{"compound": "amorphous solid Mo₈₀N₂₀", "system": "amorphized by a melt-quench cycle", "method": "DFT-PBEsol", "remark": "a learned potential made the glass", "closest N···N contact [Å]": 2.54, "minimum N–Mo pair distance r_min [Å]": 1.93, "closest Mo···Mo contact [Å]": 2.38}
{"compound": "short-circuited Ag/BaTiO₃/Ag heterostructure (tetragonal P4mm film, all layers (001)-oriented)", "system": "17 cation planes thick, ending in TiO2, fcc Ag strained to fit the film, abrupt single-domain model", "method": "TASK on r2SCAN+rVV10 geometries", "remark": "not checked against measurements; sensitive to the k-mesh; sensitive to spin; carriers spilled into the film in r2SCAN+rVV10, so barriers and fields reflect a pinned band edge, not the interface", "out-of-plane electric field in the film (negative when opposite to the polarization) [MV/cm]": -0.2}
{"compound": "CH₃C(CH)CHC(CH₃)CH₂O/Ru(0001)", "method": "r2SCAN+rVV10//rev-vdW-DF2", "remark": "the same calculation in rev-vdW-DF2 missed its lab check", "formation energy E_f with respect to gaseous CH₄, H₂O and H₂ [eV]": 4.99}
{"compound": "bare (110) face of molybdenum", "system": "reaction Ru(EtCp)(NC4H4) → C11H12NRu* + H* (by C-H scission; Ru(EtCp)(NC4H4) = (ethylcyclopentadienyl)(pyrrolyl)ruthenium), surface cell area 1.12 nm²", "method": "r2SCAN+rVV10", "remark": "this method missed its lab check on barriers; the adsorbed molecule has a nearly broken bond", "activation barrier from the adsorbed state [eV]": 0.49}